Relaxed structures from a DFT study of Ta on Si's site at the Si core of the basal 90° Shockley partial in SiC (P63mc)

They can include metastable forms and reference structures, such as a clean host or a free molecule. Learned potentials proposed many of the starting structures, and made any amorphous part.

The defect in the dipole's cell (C448Si447Ta, charge +2, net moment 1 μB), relaxed in r2SCAN:
896
Lattice="19.5304 -20.1947 -1.4829 17.7455 20.1947 1.5496 0 0 12.3107" pbc="T T T"
C 7.011 -2.978 -0.085
Si 5.333 -2.252 -0.102
C 19.102 -17.969 -0.025
Si 20.904 -17.344 -0.029
C 20.983 -15.45 -0.007
C 15.689 -15.423 -0.003
Si 17.467 -14.797 -0.001
Si 22.777 -14.827 -0.002
C 17.498 -12.906 0.017
C 22.814 -12.921 0.022
Si 15.737 -12.273 0.019
Si 21.042 -12.286 0.022
Si 26.389 -12.318 0.044
C 10.428 -10.414 0.025
C 15.735 -10.396 0.035
C 21.052 -10.389 0.039
C 26.399 -10.397 0.049
Si 13.963 -9.776 0.035
Si 19.272 -9.759 0.04
Si 24.619 -9.751 0.046
C 8.648 -7.95 0.005
Si 10.42 -7.353 0.038
C 31.813 -5.318 0.028
Si 6.935 -4.85 -0.033
Si 28.188 -4.605 0.043
C 33.732 -2.81 0.002
C 28.194 -2.595 0.028
Si 31.971 -2.155 -0.006
C 13.941 -7.9 0.051
C 19.251 -7.862 0.057
C 24.617 -7.829 0.058
C 29.973 -7.826 0.05
Si 15.696 -7.257 0.059
Si 21.022 -7.232 0.061
Si 26.4 -7.188 0.06
C 10.412 -5.507 0.061
C 15.645 -5.374 0.081
C 20.971 -5.337 0.078
C 26.389 -5.254 0.071
Si 12.138 -4.817 0.083
Si 17.391 -4.727 0.084
Si 22.737 -4.696 0.082
C 12.084 -2.933 0.129
C 17.278 -2.835 0.104
C 22.627 -2.797 0.105
Si 15.479 -2.218 0.118
Si 20.791 -2.19 0.103
Si 26.27 -2.115 0.104
C 15.256 -0.333 0.145
C 20.585 -0.304 0.121
Si 18.767 0.325 0.117
Si 24.061 0.416 0.135
Si 10.32 -2.406 0.155
C 26.056 -0.188 0.204
Si 13.426 0.279 0.193
C 9.897 -0.573 0.451
C 8.309 -0.558 1.1
C 4.436 -2.874 1.449
Si 7.89 -2.39 1.441
C 2.929 -0.317 1.417
Si 4.76 0.293 1.367
C 4.937 2.184 1.432
Si 6.778 2.767 1.438
Si 18.252 -17.329 1.518
C 23.656 -15.471 1.533
C 18.328 -15.44 1.534
Si 14.838 -14.771 1.54
Si 20.113 -14.81 1.536
Si 7.766 -7.347 1.538
C 7.779 -5.493 1.521
C 31.02 -2.778 1.548
Si 2.714 -2.213 1.454
Si 34.674 -2.187 1.537
C 29.724 -0.273 1.488
C 34.878 -0.291 1.507
Si 36.688 0.335 1.511
Si 31.478 0.393 1.486
C 31.588 2.276 1.529
Si 33.374 2.89 1.532
C 6.819 4.677 1.494
C 12.206 9.778 1.549
Si 10.43 10.432 1.542
Si 15.776 10.407 1.55
C 15.8 12.311 1.531
C 21.1 12.285 1.534
Si 17.585 12.932 1.528
Si 22.871 12.89 1.535
Si 12.244 12.968 1.528
C 17.644 14.826 1.508
C 22.908 14.765 1.512
Si 14.103 15.482 1.508
Si 19.436 15.453 1.503
C 19.553 17.35 1.473
Si 17.812 17.996 1.476
C 14.856 -12.893 1.556
C 20.151 -12.912 1.556
C 25.488 -12.945 1.576
Si 13.093 -12.265 1.558
Si 18.384 -12.28 1.559
Si 23.712 -12.297 1.566
C 13.087 -10.404 1.57
C 18.388 -10.393 1.576
C 23.725 -10.389 1.581
Si 11.313 -9.802 1.568
Si 16.614 -9.763 1.577
Si 21.942 -9.755 1.581
Si 27.291 -9.754 1.592
C 11.302 -7.944 1.577
C 16.588 -7.874 1.595
C 21.93 -7.848 1.597
C 27.297 -7.82 1.597
Si 13.053 -7.295 1.592
Si 18.351 -7.243 1.599
Si 23.708 -7.213 1.6
Si 29.082 -7.185 1.59
C 13.019 -5.423 1.617
C 18.296 -5.354 1.618
C 23.672 -5.306 1.615
C 29.098 -5.24 1.582
Si 9.542 -4.915 1.601
Si 14.751 -4.751 1.625
Si 20.052 -4.715 1.621
Si 25.45 -4.651 1.617
Si 30.938 -4.681 1.571
C 19.936 -2.821 1.639
C 25.375 -2.731 1.638
Si 18.123 -2.202 1.643
Si 23.501 -2.164 1.64
Si 29.24 -2.122 1.573
Si 21.434 0.346 1.649
C 10.51 2.085 1.647
C 15.939 2.203 1.643
C 21.257 2.232 1.628
C 26.426 2.409 1.632
Si 12.302 2.769 1.644
Si 17.698 2.84 1.63
Si 22.983 2.889 1.634
Si 28.161 3.046 1.578
C 12.236 4.673 1.601
C 17.614 4.727 1.603
C 22.924 4.764 1.6
C 28.181 4.875 1.555
Si 8.626 5.285 1.56
Si 14.019 5.332 1.599
Si 19.375 5.369 1.599
Si 24.661 5.44 1.591
Si 29.954 5.461 1.555
C 8.636 7.219 1.554
C 13.992 7.24 1.575
C 19.339 7.26 1.578
C 24.644 7.303 1.574
C 29.954 7.322 1.566
Si 12.203 7.862 1.567
Si 17.556 7.882 1.574
Si 22.867 7.9 1.575
Si 28.181 7.928 1.567
C 17.55 9.772 1.555
C 22.857 9.768 1.56
Si 21.088 10.4 1.554
Si 26.397 10.385 1.565
C 9.557 -3.086 1.665
C 14.652 -2.859 1.655
Si 12.866 -2.259 1.677
C 17.923 -0.316 1.656
C 23.29 -0.275 1.668
Si 16.104 0.31 1.673
C 12.577 -0.377 1.759
Si 10.704 0.186 1.89
Si 26.618 0.585 1.871
Si 7.492 0.208 2.748
C 5.618 -0.359 2.878
Si 28.902 0.555 2.911
Si 20.904 -17.344 3.049
Si 6.935 -4.85 3.045
C 7.011 -2.978 2.993
Si 5.333 -2.252 2.976
C 32.265 -0.267 3.029
Si 2.074 0.322 2.966
C 7.684 2.106 2.968
C 2.239 2.214 2.987
Si 4.056 2.826 2.979
Si 5.93 5.331 3.034
C 14.976 14.841 3.049
C 20.289 14.809 3.046
Si 22.071 15.424 3.042
Si 16.781 15.465 3.044
C 16.894 17.364 3.021
C 19.103 -17.969 3.054
C 20.983 -15.45 3.071
C 15.689 -15.423 3.074
Si 17.466 -14.798 3.077
Si 22.777 -14.827 3.076
C 17.499 -12.907 3.094
C 22.814 -12.921 3.1
Si 15.738 -12.272 3.097
Si 21.042 -12.286 3.099
Si 26.389 -12.318 3.122
C 10.428 -10.413 3.104
C 15.735 -10.395 3.113
C 21.052 -10.39 3.116
C 26.399 -10.397 3.127
Si 13.963 -9.775 3.113
Si 19.272 -9.759 3.118
Si 24.619 -9.752 3.124
C 8.648 -7.949 3.083
C 13.941 -7.899 3.129
C 19.251 -7.862 3.135
C 24.616 -7.831 3.136
C 29.974 -7.828 3.13
Si 10.42 -7.353 3.115
Si 15.696 -7.257 3.137
Si 21.022 -7.232 3.138
Si 26.398 -7.187 3.138
C 10.412 -5.507 3.139
C 26.385 -5.257 3.148
C 31.817 -5.322 3.113
Si 28.182 -4.6 3.124
C 33.743 -2.815 3.084
C 28.178 -2.618 3.104
Si 31.986 -2.158 3.08
Si 34.06 0.35 3.052
C 34.209 2.24 3.066
C 29.011 2.396 3.075
Si 9.544 2.692 3.138
Si 30.782 2.955 3.076
C 9.527 4.627 3.117
C 14.935 4.711 3.143
C 20.276 4.739 3.14
C 25.545 4.841 3.133
C 30.812 4.818 3.087
Si 11.319 5.295 3.13
Si 16.707 5.355 3.138
Si 22.026 5.389 3.137
Si 27.298 5.481 3.105
C 11.31 7.22 3.108
C 16.671 7.253 3.116
C 21.996 7.27 3.116
C 27.295 7.332 3.105
Si 9.53 7.862 3.093
Si 14.883 7.872 3.111
Si 20.217 7.888 3.114
Si 25.518 7.921 3.112
C 9.537 9.788 3.082
C 14.882 9.773 3.092
C 20.207 9.769 3.096
C 25.51 9.776 3.105
Si 13.105 10.414 3.086
Si 18.437 10.405 3.091
Si 23.736 10.391 3.097
C 13.126 12.329 3.07
C 18.457 12.301 3.071
C 23.739 12.261 3.079
Si 14.922 12.942 3.067
Si 20.234 12.921 3.069
C 15.645 -5.374 3.159
C 20.971 -5.337 3.155
Si 12.139 -4.817 3.16
Si 17.391 -4.728 3.161
Si 22.738 -4.695 3.158
C 12.084 -2.933 3.207
C 17.277 -2.835 3.181
C 22.631 -2.795 3.173
Si 10.32 -2.406 3.232
Si 15.479 -2.218 3.194
Si 20.795 -2.189 3.175
Si 26.246 -2.094 3.194
C 15.255 -0.334 3.221
C 20.598 -0.303 3.184
Si 18.773 0.325 3.186
Si 24.065 0.381 3.244
C 13.245 2.171 3.194
C 18.608 2.216 3.17
C 23.87 2.264 3.174
Si 15.017 2.819 3.176
Si 20.353 2.855 3.165
Si 25.559 2.992 3.181
C 25.894 -0.223 3.346
Si 13.425 0.279 3.27
C 9.897 -0.573 3.529
C 8.309 -0.557 4.178
Si 4.759 0.293 4.446
C 4.436 -2.874 4.527
Si 7.89 -2.39 4.519
Si 2.713 -2.213 4.532
C 2.928 -0.317 4.496
C 29.633 -0.202 4.457
Si 31.434 0.388 4.547
C 4.937 2.184 4.51
Si 6.778 2.767 4.516
C 18.004 19.892 4.533
Si 18.248 -17.33 4.596
C 23.656 -15.471 4.611
C 18.327 -15.44 4.612
Si 14.836 -14.772 4.616
Si 20.112 -14.811 4.614
C 14.856 -12.893 4.633
C 20.15 -12.912 4.634
Si 13.093 -12.267 4.635
Si 18.384 -12.281 4.636
Si 23.712 -12.297 4.644
C 13.087 -10.404 4.649
Si 11.313 -9.803 4.646
Si 7.766 -7.347 4.615
C 7.779 -5.493 4.598
Si 30.929 -4.669 4.649
C 31.002 -2.762 4.623
Si 34.676 -2.187 4.618
Si 29.217 -2.068 4.611
C 34.885 -0.292 4.594
Si 36.69 0.334 4.594
C 31.59 2.275 4.6
Si 33.369 2.887 4.608
Si 28.165 3.035 4.632
C 6.819 4.677 4.571
C 28.178 4.874 4.629
Si 8.626 5.285 4.637
Si 29.95 5.46 4.631
C 8.636 7.219 4.631
C 29.953 7.323 4.643
Si 12.204 7.862 4.645
Si 28.181 7.93 4.646
C 12.207 9.778 4.628
C 17.55 9.772 4.633
C 22.855 9.77 4.638
Si 10.431 10.432 4.621
Si 15.776 10.407 4.628
Si 21.087 10.401 4.632
Si 26.396 10.386 4.643
C 15.799 12.31 4.609
C 21.099 12.286 4.612
Si 17.585 12.932 4.606
Si 22.871 12.891 4.612
Si 12.245 12.966 4.61
C 17.644 14.825 4.587
C 22.908 14.765 4.589
Si 14.106 15.479 4.588
Si 19.436 15.453 4.581
C 19.554 17.35 4.551
Si 17.813 17.996 4.555
C 25.487 -12.945 4.654
C 18.388 -10.393 4.653
C 23.725 -10.389 4.659
Si 16.614 -9.763 4.655
Si 21.942 -9.756 4.659
Si 27.291 -9.753 4.669
C 11.302 -7.944 4.655
C 16.588 -7.874 4.673
C 21.928 -7.85 4.674
C 27.296 -7.821 4.674
Si 13.053 -7.295 4.67
Si 18.351 -7.243 4.677
Si 23.705 -7.215 4.677
Si 29.081 -7.182 4.669
C 13.019 -5.423 4.695
C 18.296 -5.354 4.695
C 23.666 -5.311 4.692
C 29.095 -5.242 4.66
Si 9.542 -4.915 4.679
Si 14.752 -4.751 4.702
Si 20.052 -4.715 4.697
Si 25.444 -4.655 4.695
C 9.557 -3.086 4.743
C 14.652 -2.859 4.732
C 19.937 -2.82 4.711
C 25.356 -2.748 4.718
Si 18.124 -2.201 4.718
Si 23.487 -2.163 4.72
C 17.923 -0.316 4.726
Si 16.104 0.31 4.747
Si 21.416 0.342 4.73
C 10.51 2.085 4.724
C 15.938 2.203 4.719
C 21.248 2.231 4.706
C 26.431 2.394 4.707
Si 12.303 2.769 4.721
Si 17.697 2.839 4.706
Si 22.977 2.884 4.708
C 12.237 4.672 4.678
C 17.614 4.727 4.68
C 22.92 4.764 4.678
Si 14.019 5.331 4.676
Si 19.375 5.369 4.675
Si 24.657 5.443 4.671
C 13.992 7.24 4.653
C 19.339 7.26 4.655
C 24.642 7.306 4.654
Si 17.556 7.882 4.652
Si 22.866 7.902 4.653
Si 12.867 -2.259 4.755
C 12.578 -0.377 4.837
C 23.229 -0.28 4.753
Si 10.704 0.186 4.968
Si 26.635 0.554 4.952
Si 7.492 0.208 5.825
Si 28.826 0.559 5.935
C 5.619 -0.359 5.956
Si 2.074 0.322 6.046
C 7.685 2.106 6.045
C 19.098 -17.969 6.133
Si 20.901 -17.345 6.127
C 20.982 -15.451 6.149
Si 6.935 -4.85 6.123
C 7.011 -2.978 6.071
Si 5.333 -2.252 6.053
C 32.233 -0.265 6.098
Si 34.039 0.351 6.126
C 2.239 2.214 6.066
C 34.204 2.24 6.144
C 29.01 2.4 6.138
Si 4.056 2.826 6.058
Si 30.772 2.951 6.143
Si 5.93 5.331 6.112
C 18.457 12.301 6.149
Si 14.922 12.942 6.147
Si 20.234 12.921 6.147
C 14.977 14.84 6.13
C 20.289 14.809 6.124
Si 22.07 15.424 6.12
Si 16.782 15.464 6.123
C 16.897 17.363 6.101
C 15.687 -15.424 6.151
Si 17.464 -14.799 6.154
Si 22.776 -14.827 6.153
C 17.498 -12.907 6.172
C 22.814 -12.921 6.178
Si 15.737 -12.273 6.174
Si 21.042 -12.287 6.177
Si 26.389 -12.318 6.2
C 10.428 -10.416 6.182
C 15.735 -10.396 6.191
C 21.051 -10.391 6.194
C 26.398 -10.397 6.205
Si 13.963 -9.776 6.191
Si 19.272 -9.76 6.196
Si 24.618 -9.752 6.201
C 8.648 -7.95 6.16
C 13.941 -7.9 6.207
C 19.25 -7.863 6.213
C 24.615 -7.832 6.214
C 29.973 -7.827 6.208
Si 10.42 -7.354 6.193
Si 15.696 -7.257 6.215
Si 21.02 -7.233 6.216
Si 26.398 -7.187 6.215
C 10.412 -5.507 6.216
C 15.645 -5.374 6.237
C 20.967 -5.339 6.232
C 26.383 -5.261 6.224
C 31.812 -5.318 6.19
Si 12.139 -4.817 6.238
Si 17.392 -4.727 6.239
Si 22.733 -4.699 6.234
Si 28.177 -4.588 6.194
C 33.734 -2.812 6.16
C 28.165 -2.605 6.166
Si 31.971 -2.155 6.153
C 18.601 2.216 6.247
C 23.86 2.262 6.248
Si 9.544 2.692 6.215
Si 20.346 2.856 6.24
Si 25.557 2.981 6.236
C 9.527 4.626 6.194
C 14.935 4.71 6.221
C 20.273 4.74 6.217
C 25.542 4.836 6.208
C 30.812 4.818 6.162
Si 11.32 5.295 6.208
Si 16.707 5.355 6.215
Si 22.023 5.389 6.212
Si 27.297 5.476 6.177
C 11.31 7.22 6.186
C 16.671 7.253 6.194
C 21.995 7.271 6.194
C 27.294 7.329 6.183
Si 9.53 7.862 6.171
Si 14.884 7.872 6.189
Si 20.216 7.888 6.191
Si 25.518 7.921 6.19
C 9.537 9.787 6.16
C 14.882 9.773 6.17
C 20.207 9.769 6.174
C 25.51 9.776 6.183
Si 13.106 10.413 6.165
Si 18.437 10.406 6.169
Si 23.736 10.391 6.175
C 13.127 12.327 6.151
C 23.739 12.261 6.156
C 12.084 -2.933 6.284
C 17.28 -2.833 6.258
C 22.618 -2.802 6.251
Si 10.32 -2.406 6.31
Si 15.481 -2.218 6.272
Si 20.786 -2.188 6.252
Si 26.22 -2.088 6.263
C 15.258 -0.333 6.298
C 20.567 -0.304 6.259
Si 13.427 0.279 6.348
Si 18.76 0.325 6.263
Si 24.025 0.372 6.311
C 13.246 2.171 6.272
Si 15.017 2.819 6.254
C 25.818 -0.231 6.405
C 9.897 -0.573 6.606
C 8.309 -0.557 7.255
C 29.599 -0.194 7.504
Si 4.76 0.293 7.524
C 4.436 -2.874 7.605
Si 7.89 -2.39 7.596
Si 2.714 -2.213 7.61
C 2.93 -0.317 7.574
Si 31.397 0.391 7.616
C 4.937 2.184 7.587
Si 6.778 2.767 7.594
C 6.819 4.676 7.649
C 19.553 17.35 7.63
Si 17.812 17.996 7.634
C 18.003 19.892 7.615
Si 18.244 -17.331 7.674
C 23.656 -15.471 7.688
C 18.325 -15.441 7.69
Si 14.833 -14.774 7.692
Si 20.111 -14.811 7.692
C 14.855 -12.895 7.71
C 20.15 -12.913 7.712
C 25.487 -12.945 7.731
Si 13.092 -12.27 7.712
Si 18.383 -12.281 7.714
Si 23.712 -12.297 7.722
C 13.087 -10.407 7.727
C 18.388 -10.393 7.731
C 23.724 -10.39 7.736
Si 11.313 -9.803 7.723
Si 16.613 -9.763 7.733
Si 21.941 -9.757 7.736
Si 27.291 -9.753 7.747
C 11.302 -7.944 7.732
Si 7.767 -7.347 7.693
Si 13.054 -7.295 7.748
Si 29.079 -7.179 7.744
C 7.779 -5.493 7.676
C 29.09 -5.237 7.734
Si 30.923 -4.664 7.724
C 30.99 -2.757 7.699
Si 34.667 -2.186 7.694
Si 29.203 -2.056 7.667
C 34.863 -0.29 7.673
Si 36.679 0.335 7.672
C 31.582 2.275 7.674
Si 33.361 2.885 7.682
Si 28.163 3.027 7.685
C 28.176 4.868 7.705
Si 8.626 5.285 7.715
Si 24.655 5.442 7.741
Si 29.949 5.456 7.704
C 8.636 7.219 7.709
C 13.992 7.24 7.731
C 19.339 7.26 7.733
C 24.642 7.305 7.731
C 29.953 7.32 7.72
Si 12.204 7.862 7.723
Si 17.556 7.881 7.73
Si 22.865 7.901 7.73
Si 28.18 7.925 7.723
C 12.207 9.778 7.706
C 17.55 9.772 7.711
C 22.856 9.769 7.716
Si 10.43 10.433 7.699
Si 15.776 10.407 7.706
Si 21.087 10.401 7.709
Si 26.397 10.385 7.721
C 15.8 12.31 7.688
C 21.099 12.285 7.689
Si 17.585 12.932 7.685
Si 22.871 12.89 7.69
Si 12.243 12.97 7.687
C 17.644 14.825 7.666
C 22.908 14.765 7.667
Si 14.102 15.482 7.665
Si 19.436 15.453 7.659
C 16.588 -7.874 7.751
C 21.926 -7.852 7.752
C 27.295 -7.82 7.752
Si 18.351 -7.242 7.754
Si 23.703 -7.216 7.755
C 13.02 -5.423 7.773
C 18.296 -5.354 7.774
C 23.661 -5.314 7.77
Si 9.542 -4.915 7.756
Si 14.752 -4.751 7.78
Si 20.052 -4.714 7.776
Si 25.438 -4.662 7.767
C 9.558 -3.086 7.821
C 14.653 -2.858 7.81
C 19.937 -2.819 7.794
C 25.338 -2.763 7.788
Si 12.867 -2.259 7.832
Si 18.124 -2.2 7.799
Si 23.47 -2.164 7.792
C 17.923 -0.315 7.811
C 23.169 -0.285 7.815
Si 16.104 0.31 7.828
Si 21.385 0.341 7.801
C 10.51 2.085 7.802
C 15.937 2.203 7.798
C 21.239 2.231 7.782
C 26.424 2.388 7.77
Si 12.303 2.769 7.799
Si 17.696 2.839 7.785
Si 22.968 2.887 7.774
C 12.237 4.672 7.756
C 17.614 4.727 7.759
C 22.917 4.765 7.754
Si 14.019 5.331 7.754
Si 19.374 5.369 7.753
C 12.579 -0.377 7.914
Si 10.705 0.186 8.045
Si 26.583 0.539 7.965
Si 7.493 0.208 8.903
C 5.619 -0.359 9.033
Si 28.776 0.541 8.989
C 7.011 -2.978 9.149
Si 5.334 -2.252 9.131
Si 2.073 0.322 9.121
C 7.685 2.106 9.123
C 2.239 2.213 9.143
Si 4.056 2.826 9.135
C 19.099 -17.969 9.208
Si 20.902 -17.344 9.204
C 20.982 -15.451 9.226
C 15.684 -15.424 9.23
Si 17.464 -14.799 9.232
Si 22.777 -14.827 9.231
C 17.497 -12.907 9.25
C 8.648 -7.951 9.238
Si 6.935 -4.85 9.2
C 33.724 -2.806 9.238
C 28.15 -2.6 9.237
Si 31.958 -2.149 9.227
C 32.188 -0.255 9.187
Si 34.019 0.354 9.208
C 34.194 2.241 9.222
C 29.003 2.381 9.203
Si 30.764 2.946 9.211
C 30.808 4.813 9.239
Si 5.93 5.331 9.189
Si 9.53 7.862 9.248
C 9.536 9.788 9.237
C 14.882 9.773 9.248
Si 13.105 10.414 9.242
Si 18.437 10.405 9.246
C 13.126 12.33 9.228
C 18.457 12.301 9.227
C 23.739 12.26 9.234
Si 14.921 12.944 9.224
Si 20.234 12.92 9.224
C 14.974 14.843 9.207
C 20.289 14.809 9.202
Si 22.071 15.424 9.197
Si 16.779 15.466 9.201
C 16.891 17.365 9.178
C 22.814 -12.921 9.255
Si 15.736 -12.274 9.252
Si 21.042 -12.287 9.255
Si 26.388 -12.318 9.277
C 10.429 -10.416 9.259
C 15.735 -10.397 9.268
C 21.051 -10.39 9.272
C 26.398 -10.397 9.282
Si 13.963 -9.776 9.268
Si 19.272 -9.76 9.273
Si 24.618 -9.752 9.279
C 13.941 -7.9 9.284
C 19.25 -7.862 9.291
C 24.614 -7.831 9.291
C 29.972 -7.825 9.284
Si 10.42 -7.354 9.271
Si 15.696 -7.257 9.292
Si 21.021 -7.232 9.293
Si 26.397 -7.187 9.292
C 10.412 -5.507 9.294
C 15.645 -5.374 9.315
C 20.969 -5.337 9.311
C 26.379 -5.257 9.302
C 31.809 -5.314 9.266
Si 12.139 -4.817 9.316
Si 17.391 -4.727 9.317
Si 22.736 -4.697 9.315
Si 28.172 -4.59 9.266
C 17.279 -2.834 9.337
C 22.625 -2.796 9.339
Si 20.789 -2.187 9.336
Si 26.201 -2.108 9.319
Si 23.956 0.371 9.348
C 18.603 2.216 9.328
C 23.852 2.263 9.317
Si 9.544 2.692 9.293
Si 15.017 2.819 9.333
Si 20.348 2.856 9.319
Si 25.548 2.988 9.284
C 9.527 4.626 9.272
C 14.935 4.71 9.299
C 20.274 4.74 9.297
C 25.542 4.835 9.283
Si 11.32 5.295 9.286
Si 16.707 5.355 9.293
Si 22.023 5.39 9.29
Si 27.3 5.465 9.252
C 11.31 7.22 9.264
C 16.671 7.253 9.272
C 21.995 7.271 9.272
C 27.296 7.321 9.263
Si 14.883 7.872 9.267
Si 20.216 7.888 9.269
Si 25.519 7.917 9.267
C 20.207 9.769 9.251
C 25.512 9.773 9.261
Si 23.737 10.39 9.252
C 12.084 -2.933 9.362
Si 10.32 -2.406 9.388
Si 15.48 -2.218 9.351
C 15.257 -0.333 9.377
C 20.577 -0.301 9.353
C 25.707 -0.264 9.379
Si 13.427 0.279 9.426
Si 18.763 0.325 9.35
C 13.245 2.171 9.35
C 9.897 -0.573 9.684
C 8.31 -0.558 10.333
C 2.929 -0.317 10.65
C 29.518 -0.188 10.596
Si 4.76 0.293 10.6
Si 18.248 -17.33 10.75
C 4.436 -2.874 10.682
Si 7.89 -2.39 10.674
Si 2.714 -2.213 10.687
Si 29.191 -2.083 10.739
C 34.871 -0.29 10.74
Si 36.683 0.335 10.744
Si 31.38 0.411 10.724
C 4.937 2.184 10.665
Si 6.778 2.767 10.671
Si 28.168 2.999 10.744
C 6.819 4.676 10.727
C 17.644 14.826 10.742
C 22.908 14.765 10.745
Si 14.099 15.486 10.742
Si 19.436 15.453 10.736
C 19.552 17.351 10.706
Si 17.811 17.996 10.71
C 18.002 19.892 10.688
C 23.656 -15.471 10.765
C 18.326 -15.44 10.767
Si 14.836 -14.774 10.772
Si 20.112 -14.811 10.769
C 14.854 -12.895 10.789
C 20.15 -12.912 10.79
C 25.487 -12.945 10.809
Si 13.092 -12.268 10.79
Si 18.384 -12.281 10.791
Si 23.712 -12.297 10.8
C 13.087 -10.406 10.803
C 18.388 -10.393 10.809
C 23.725 -10.389 10.814
Si 11.313 -9.803 10.8
Si 16.614 -9.763 10.81
Si 21.942 -9.756 10.814
Si 27.291 -9.753 10.824
C 11.302 -7.944 10.81
C 16.588 -7.874 10.828
C 21.929 -7.849 10.83
C 27.296 -7.819 10.829
Si 7.767 -7.347 10.77
Si 13.054 -7.295 10.825
Si 18.351 -7.242 10.832
Si 23.706 -7.214 10.833
Si 29.08 -7.181 10.821
C 7.779 -5.493 10.754
C 23.668 -5.307 10.849
C 29.09 -5.234 10.81
Si 9.542 -4.915 10.834
Si 30.923 -4.664 10.8
C 30.984 -2.747 10.777
Si 34.669 -2.185 10.768
Si 26.418 0.539 10.822
C 31.569 2.284 10.758
C 26.419 2.379 10.834
Si 33.361 2.889 10.762
C 12.237 4.672 10.834
C 17.614 4.727 10.837
C 22.921 4.766 10.833
C 28.179 4.843 10.79
Si 8.626 5.285 10.793
Si 14.019 5.331 10.832
Si 19.375 5.369 10.832
Si 24.658 5.44 10.821
Si 29.95 5.448 10.782
C 8.636 7.219 10.787
C 13.992 7.24 10.809
C 19.339 7.26 10.811
C 24.643 7.302 10.809
C 29.951 7.313 10.799
Si 12.203 7.862 10.801
Si 17.556 7.882 10.808
Si 22.866 7.9 10.808
Si 28.181 7.926 10.8
C 12.206 9.778 10.783
C 17.55 9.772 10.788
C 22.856 9.768 10.794
Si 10.43 10.434 10.775
Si 15.776 10.407 10.783
Si 21.088 10.4 10.787
Si 26.397 10.384 10.798
C 15.8 12.311 10.765
C 21.1 12.285 10.767
Si 17.585 12.932 10.762
Si 22.871 12.89 10.768
Si 12.243 12.971 10.763
C 13.019 -5.423 10.85
C 18.296 -5.354 10.852
Si 14.752 -4.751 10.858
Si 20.053 -4.715 10.854
Si 25.446 -4.655 10.851
C 9.558 -3.086 10.898
C 14.652 -2.859 10.888
C 19.937 -2.819 10.874
C 25.363 -2.739 10.884
Si 12.867 -2.259 10.91
Si 18.123 -2.201 10.878
Si 23.484 -2.161 10.882
C 17.923 -0.315 10.892
C 23.23 -0.274 10.926
Si 16.104 0.31 10.908
Si 21.407 0.344 10.898
C 10.51 2.085 10.88
C 15.938 2.203 10.876
C 21.248 2.232 10.864
Si 12.303 2.769 10.877
Si 17.697 2.84 10.864
Si 22.975 2.891 10.851
C 12.578 -0.377 10.992
Si 10.704 0.186 11.123
Si 7.492 0.208 11.98
C 5.619 -0.359 12.111
C 32.227 -0.262 12.247
Si 2.074 0.322 12.198
C 7.685 2.106 12.201
C 2.239 2.214 12.22
Si 4.056 2.826 12.212
Ta 28.534 0.419 12.296
Si 34.042 0.352 12.275
C 34.2 2.241 12.297
C 29.002 2.377 12.32
Si 30.784 2.949 12.308
C 9.527 4.627 12.35
C 30.807 4.811 12.323
Si 5.93 5.331 12.267
Si 27.303 5.471 12.331
C 11.31 7.22 12.341
C 16.671 7.253 12.349
C 27.296 7.324 12.337
Si 9.53 7.862 12.326
Si 14.883 7.872 12.344
Si 20.217 7.888 12.347
Si 25.52 7.919 12.344
C 9.537 9.788 12.315
C 14.882 9.773 12.325
C 20.207 9.769 12.329
C 25.512 9.774 12.338
Si 13.105 10.414 12.319
Si 18.437 10.405 12.324
Si 23.737 10.39 12.33
C 13.127 12.329 12.303
C 18.457 12.301 12.304
C 23.739 12.26 12.312
Si 14.921 12.943 12.3
Si 20.234 12.92 12.302
C 14.975 14.843 12.282
C 20.289 14.809 12.279
Si 22.071 15.424 12.275
Si 16.78 15.466 12.277
C 16.891 17.365 12.254
C 13.245 2.171 12.428
C 18.607 2.216 12.406
C 23.873 2.276 12.399
Si 9.544 2.692 12.371
Si 15.017 2.819 12.41
Si 20.352 2.857 12.399
Si 25.566 2.987 12.393
C 14.935 4.711 12.376
C 20.276 4.74 12.375
C 25.55 4.833 12.36
Si 11.319 5.295 12.363
Si 16.707 5.355 12.371
Si 22.025 5.389 12.369
C 21.996 7.27 12.35
C 18.004 19.892 13.764
